Calculated properties

crystal & space group & case & functional & remark & density of states within about 0.2 eV of the Fermi level [states/eV per atom] \\
\hline
MoRuNi & C2/m & (001) surface, 18.0 Å film & DFT (PBEsol) & - & 1.075 \\
AgCu$_{2}$Sn(11-20) slab & P-6m2, no. 187 & 8.1 Å thin film & DFT (r2SCAN) & doubtful: the cells may differ in a second way, such as a distortion that only some of them made, so their differences needn't come from the stated change & 0.255 \\